compound, case, functional, remark, result
2H-WS2 (space group P63/mmc) with P replacing 1% of the S atoms (3.7×10²⁰ cm⁻³), "layered crystal in bulk form, neutral dopant superlattice, r2SCAN+rVV10 cell parameters of the undoped host, SOC excluded", r²SCAN on r²SCAN+rVV10 geometries, not checked against measurements, Ω_cell × rms hole–dopant matrix element M_kk′ for k and k′ 0.46 Å⁻¹ apart at 0.34 eV from the band edge 140 eV Å³
heavily aluminum-doped Si3Ge (P-4m2) with 4.17% silicon-site substitution (1.5×10²¹ cm⁻³), "ordered alloy, periodic array of neutral dopants, site beside 2 Si and 2 Ge, at the undoped r2SCAN lattice, site symmetry mm2, no spin-orbit coupling", HSE06 on r²SCAN geometries, "not checked against measurements; another form is close in energy, and other methods may prefer it", Ω_cell × rms hole–dopant matrix element M_kk′ for k and k′ 0.81 Å⁻¹ apart at 0.34 eV from the band edge 100 eV Å³
SiGe (F-43m) with B on 6.25% of the Ge sites (1.5×10²¹ cm⁻³), "ordered alloy, periodic array of neutral dopants, at the undoped r2SCAN lattice, no spin-orbit coupling", TASK on r²SCAN geometries, not checked against measurements, Ω_cell × rms hole–dopant matrix element M_kk′ for k and k′ 0.80 Å⁻¹ apart at 0.36 eV from the band edge 24 eV Å³
"B-doped Si (Fd-3m, 2.3×10²⁰ cm⁻³, 0.463 at.% substitutional B)", "periodically repeated neutral dopants, lattice constants fixed at the undoped r2SCAN values, no SOC", TASK on r²SCAN geometries, not checked against measurements, Ω_cell × rms hole–dopant matrix element M_kk′ for k and k′ 0.39 Å⁻¹ apart at 0.12 eV from the band edge 49 eV Å³
"C-substituted InAs (F-43m, 3.12% C occupancy on the As site, 5.6×10²⁰ cm⁻³)", "non-SOC calculation, ordered array of charge-neutral dopants, undoped r2SCAN+rVV10 cell parameters", LAK on r²SCAN geometries, not checked against measurements, Ω_cell × rms hole–dopant matrix element M_kk′ for k and k′ 0.52 Å⁻¹ apart at 0.24 eV from the band edge 44 eV Å³
"Zn-substituted GaAs (F-43m, 3.7% Zn occupancy on the Ga site, 8.1×10²⁰ cm⁻³)", "periodically repeated neutral dopants, lattice constants fixed at the undoped r2SCAN values, no SOC", r²SCAN, not checked against measurements, Ω_cell × rms hole–dopant matrix element M_kk′ for k and k′ 0.64 Å⁻¹ apart at 0.34 eV from the band edge 34 eV Å³
"Be-substituted InAs (F-43m, 3.7% Be occupancy on the In site, 6.6×10²⁰ cm⁻³)", "non-SOC calculation, ordered array of charge-neutral dopants, undoped r2SCAN+rVV10 cell parameters", HSE06 on r²SCAN geometries, not checked against measurements, Ω_cell × rms hole–dopant matrix element M_kk′ for k and k′ 0.60 Å⁻¹ apart at 0.28 eV from the band edge 5 eV Å³
"B-doped Ge (Fd-3m, 8.1×10²⁰ cm⁻³, 1.85 at.% substitutional B)", "periodic neutral impurities, r2SCAN lattice of the undoped host, spin-orbit coupling neglected, conduction band minimum taken at the L point", r²SCAN, not checked against measurements, Ω_cell × rms hole–dopant matrix element M_kk′ for k and k′ 0.64 Å⁻¹ apart at 0.47 eV from the band edge 8 eV Å³